{"formula": "Cu₆SnZn", "sg": "P-6m2", "case": "tin-119 Mössbauer spectra", "xc": "r2SCAN", "isomeric shift of Sn referred to CaSnO₃ or SnO₂ [mm/s]": 1.45, "Sn Mössbauer ΔEQ [mm/s]": 0.01}